Calculated properties

Task: estimate the HSE06 result for an As atom (bonded to 1 Al at 2.43 Å, 1 Ga at 2.44 Å and 1 In at 2.61 Å; 4.5 Å from the defect's centre; 1.0 Å into the In0.5Ga0.5As from the interface) at an As dangling bond (backed by one Al, one Ga and one In) (charge -1; 0.8 Å into the In0.5Ga0.5As from the interface) in a stack of Al$_2$O$_3$/As-terminated In$_{0.5}$Ga$_{0.5}$As(001) (remark: one small model of the interface; the alloy is an ordered stand-in).
Answer: ground-state IAO charge of As -0.42 e